With r2SCAN, we obtain for a crystal of GaP with zinc doping of 10^17 per cm³, thermally annealed at 475 °C following 500 °C growth at anion share 0.7 under hydrogen at 10^−1 bar a log10 of the free hole concentration p in cm⁻³ of 16.98 and a supersaturation Δμ of -0.618 eV.